orthorhombic YRhPtPd [Pmmm] / optB88-vdW / atomic volume 17.3 Å^3/atom
TiSi2C3 [Imm2] / SCAN+rVV10 / atomic volume 11.2 Å^3/atom
cubic NiCu [Pm-3m] / r²SCAN / atomic volume 10.9 Å^3/atom
trigonal RhAuSn<sub>2</sub> [P-3m1] / DFT-LDA / atomic volume 19.9 Å^3/atom
double perovskite Ba<sub>2</sub>ScSbO<sub>6</sub> / PET-OMAD-S (machine-learned potential) / atomic volume 13.8 Å^3/atom
Zr2MnVPt4 [Cmmm] / PET-OMat-S (machine-learned potential) / atomic volume 16.2 Å^3/atom
hexagonal Li<sub>2</sub>TaNbO<sub>4</sub> [P-6m2], m/n superlattice, m = 1, n = 1 / r²SCAN / atomic volume 9.5 Å^3/atom
monoclinic ordered Si<sub>0.5</sub>Ge<sub>0.5</sub>O<sub>2</sub> [C2/c] / GGA-PBEsol / atomic volume 12.5 Å^3/atom